Simulation summary

ZrHf5N6 (space group C2/m) was studied in SCAN, where its volume equals 11.5 Å³ per atom.
Within SevenNet-l3i5 (machine-learned potential), a neutral Li vacancy (site 1 of 2) in Li4GeO4 (space group Cmcm) (36-atom cell, from the pure elements) is found to have a formation energy of 3.67 eV.
Within DFT-PBEsol, the nickel monosilicide (001) surface (space group No. 59) (film thickness 4.7 Å) is found to have a surface energy of 1.93 J/m².
A neutral lattice vacancy (14-fold site) in titanium (space group No. 191) (supercell of 36 atoms) was studied in DFT-PBEsol, where its density of states within about 0.4 eV of the Fermi level equals 1.220 states/eV per atom.